Calculated properties

Ga7 N2 P5 (space group R3m), ε$_{biax}$ = +1% in the (0001) plane by PET-OMat-S (machine-learned potential) → cell volume per atom 18.5 Å³ per atom